{"compound": "RhCl(CO)2 adsorbed on Rh(111) already carrying 6.0 Cl adatoms per square nanometre", "system": "lateral cell area: 1.01 nm²", "method": "rev-vdW-DF2", "remark": "an adsorbed state may be short-lived", "shortest bond from adsorbate Rh to surface Rh [Å]": 2.50, "shortest bond from adsorbate C to surface Rh [Å]": 1.98, "Rh-C bond length within the adsorbate [Å]": 2.00, "C-O bond length within the adsorbate [Å]": 1.17, "Rh-Cl bond length within the adsorbate [Å]": 2.24}